Calculated properties

| crystal | space group | system | functional | distance from the Ti atom to its nearest neighbour, S (charge +4) [Å] | distance from the Ti atom to its nearest neighbour, S (charge +3) [Å] | distance from the Ti atom to its nearest neighbour, S (charge +2) [Å] | distance from the Ti atom to its nearest neighbour, Zn (charge +1) [Å] |
|---|---|---|---|---|---|---|---|
| zinc-blende ZnS | F-43m | interstitial Ti | HSE06 | 2.24 | 2.31 | 2.59 | 2.58 |